PBEsol gives K2Au2TiTe4 (C222) an E_f of -0.58 eV/atom. SCAN+rVV10 gives ordered Cs₁.₅Rb₀.₅S (P-4m2) an E_f of -1.26 eV/atom.